| crystal | system | method | remark | result |
|---|---|---|---|---|
| AlCl3* dissociation to AlCl2* + Cl* at the (321) surface of molybdenum | - | r²SCAN+rVV10//rev-vdW-DF2 | this method puts whole depositions too far uphill | ΔE of reaction with adsorbates at infinite separation -0.76 eV |
| reaction Ru(EtCp)(dmpd)* → Ru(dmpd)* + (EtCp)* on Ru(0001) precovered with 10.1 H per nm² | 1.59 nm² cell, dmpd: 2,4-dimethylpentadienyl | rev-vdW-DF2 | this method missed its lab check on clean surfaces' barriers; the layer rearranges into a higher form than its reference, and a lower one may exist; the search may have missed a lower arrangement of the layer; DFT didn't follow the whole path; the saddle is mainly another motion than the bond's breaking | activation energy (E_a) relative to the adsorbed reactant state 1.54 eV |
| Al vacancy on Al-terminated D023 Al3Zr(110) | bulk-truncated surface, most stable termination | PBEsol | the same calculation in r2SCAN missed its lab check on pure metals' adatoms | activation energy for migration along [-110] 1.15 eV; sum of formation and migration energies for diffusion along [-110], stoichiometric composition at 300 °C 1.86 eV; E_m (⊥ [-110]) 1.35 eV; sum of formation and migration energies for diffusion across [-110], stoichiometric composition at 300 °C 2.06 eV |
| gas-phase adduct of PtCl2(CO) with SiH2Cl2 preceding oxidative addition to form Pt(SiH2Cl)Cl3(CO) | multiplicity: singlet | ωB97X-D3(BJ) | - | Si–Cl distance (bond broken in the reaction) 2.13 Å; Si–Cl Mayer BO (bond cleaved in the reaction) 0.91; r_Pt–Si (bond formed during the reaction) 3.62 Å; Mayer bond order of the new Pt–Si bond made by the reaction 0.00; r_Pt–Cl (bond formed during the reaction) 2.39 Å; Mayer bond order of the new Pt–Cl bond made by the reaction 0.42 |